DFT results

formula  symmetry  system  theory  remark  magnetic moment per atom [μB per atom]
HfCo₆Ga₅  Cmmm  (010) surface, 12.2 Å thick film  HISS  doubtful  0.71
CaIr₂O₆  P3̄1m  (112̄0) surface, 7.9 Å thick film  r2SCAN  -  0.30
Ir₂NiO₆  P4₂/mnm  (100) surface, 6.6 Å thick film  BEEF-vdW  -  0.24
Fe₁₂CoNi₃  Pm3̄m  -  r2SCAN  -  2.37
FePtNi₃  Cm  -  WC  -  0.98
MnFe₂Ni  P6̄m2  (112̄0) surface, 7.3 Å thick film  PBEsol  doubtful  0.98
NiF₃  R3̄  (112̄0) surface, 12.0 Å thick film  r2SCAN  -  0.25
CoAgCu₂  R3m  (112̄0) surface, 3.9 Å thick film  HSE06  -  0.54
Rh₂Pd₁₃  P1̄  (010) surface, 11.6 Å thick film  HSE06  -  0.60
Sc₄ZrTi₆Mn₅P₈  Cmm2  -  r2SCAN  doubtful  0.42
Nb₂CrFe₃  P6₃/mmc  (101̄0) surface, 12.5 Å thick film  BEEF-vdW  doubtful  0.52
NaBa₂RuO₆  Fm3̄m  (110) surface, 8.7 Å thick film  r2SCAN  -  0.10
TaRhCoZn  F4̄3m  (110) surface, 4.2 Å thick film  r2SCAN  -  0.00
Sc₃Zr₃MnBi₂  P6̄2m  -  r2SCAN  -  0.22
NpO2  Fm-3m  -  PBEsol  -  1.00
NaMn₃O₆  C2/m  (010) surface, 16.9 Å thick film  PBEsol  -  0.90
Cr₂Co₃Ir₃  Fmmm  -  PBEsol  doubtful  0.03
Fe₂Si  P3̄m1  (112̄0) surface, 5.8 Å thick film  r2SCAN  -  1.42
Zr3Fe  P4/mmm  -  HSE06  -  0.15
Fe5Pt  R-3m  (11-20) surface, 7.7 Å film  PBEsol  not the ground state  2.34
Hf₂Co₂In  -  (100) surface slab, ~7 Å thick, indexed on the ordered crystal's axes, outermost Co replaced by Mn  PBEsol  -  0.69
Rh₂Co₅  R3̄m  (112̄0) surface, 5.1 Å thick film  PBEsol  -  1.56
FeBi₂HfO₆  P2₁/c  -  PBEsol  -  0.40
Mn3Fe4  I4/mmm  (101) surface, 8.2 Å film  PBEsol  -  2.07
La₂CoIr₅Rh₄  Immm  -  PBEsol  -  0.12
Fe₃Ni₄Al  I4/mmm  -  r2SCAN  -  1.38
Fr₂MoOCl₅  I4mm  (100) surface, 10.9 Å thick film  r2SCAN+D3(BJ)-ATM  -  0.11
ZrMnRh₂  Fm3̄m  (110) surface, 6.6 Å thick film  PBEsol  -  1.08
NaCuF₃  Pnma  (100) surface, 8.3 Å thick film  PBEsol  -  0.18
Fe₁₂GaGe₃  Imm2  -  PBEsol  -  1.55
RuIrCo3  Imm2  -  vdW-DF-cx  -  0.35
SrCoZnP  P4/nmm  -  PBEsol  -  0.07